Computed values

formula & symmetry & case & method & remark & result \\
\hline
ilmenite nickel(II) titanate & - & Fe replacing Ni (Fe_Ni), doped with 25% iron & LDA+U & not the ground state & M_tot per cell 10 Bohr magnetons; largest local spin magnetic moment μ_spin 3.351 Bohr magnetons \\
SnTiS₃Se & #156 & Sb replacing S (Sb_S) (site 1 of 3), +1.6% biaxial strain in the (0001) plane, 1/12 doping & r2SCAN+rVV10 & doubtful: it includes the strain energy of another functional's geometry & substitution energy E_sub 2.37 eV \\
MgCd2ZnS4 & I-4 & - & PBEsol & - & volume 22.7 Å³ per atom \\
TaMoTe₄ & #187 & neutral Te self-interstitial (Teᵢ), 24-site supercell & rev-vdW-DF2 & - & DOS near EF (about ±0.4 eV) 0.314 states/eV per atom \\